{"compound": "Sr2SiO4", "space_group": "Fddd, #70", "system": "calculated at 300 K", "method": "r2SCAN", "lattice thermal conductivity [W/(m K)]": 4.5, "isotopically pure lattice thermal conductivity [W/(m K)]": 4.5, "lattice thermal conductivity in 100 nm grains [W/(m K)]": 3.4, "lattice thermal diffusivity [mm²/s]": 2.2, "isochoric heat capacity [MJ/(m³ K)]": 2.05, "heat capacity weighted anharmonic linewidth percent of frequency": 2.4}
{"compound": "BaLaAgO3", "space_group": "P21/m, #11", "system": "p-type carriers", "method": "HSE06+SOC", "Seebeck coefficient at 300 K (doping 1e+18 per cm³) [μV/K]": 769, "Seebeck coefficient at 300 K (doping 1e+19 per cm³) [μV/K]": 571, "Seebeck coefficient at 300 K (doping 1e+20 per cm³) [μV/K]": 372, "Seebeck coefficient at 300 K (doping 1e+21 per cm³) [μV/K]": 170}
{"compound": "FeGa3", "space_group": "P42/mnm, #136", "system": "p-type carriers", "method": "r²SCAN+SOC", "remark": "The undoped crystal's own electrons and holes change the coefficient by 10 μV/K or more up to 10¹⁹ per cm³ at 600 K and up to 10²⁰ at 900 K, and the second set's often at heavier doping and lower temperature too. Those values, of which some even have their sign reversed, hang on the gap, and on giving electrons and holes the same relaxation time. HSE06 gives these bands a gap of 0.94 eV", "Seebeck coefficient at 300 K (doping 1e+18 per cm³) [μV/K]": 650, "Seebeck coefficient at 300 K (doping 1e+19 per cm³) [μV/K]": 451, "Seebeck coefficient at 300 K (doping 1e+20 per cm³) [μV/K]": 256, "Seebeck coefficient at 300 K (doping 1e+21 per cm³) [μV/K]": 90}
{"compound": "Y3CuGeSe7", "space_group": "P63, #173", "system": "conduction electrons", "method": "r²SCAN+SOC", "Seebeck coefficient at 300 K (doping 1e+18 per cm³) [μV/K]": -464, "Seebeck coefficient at 300 K (doping 1e+19 per cm³) [μV/K]": -271, "Seebeck coefficient at 300 K (doping 1e+20 per cm³) [μV/K]": -111, "Seebeck coefficient at 300 K (doping 1e+21 per cm³) [μV/K]": -20}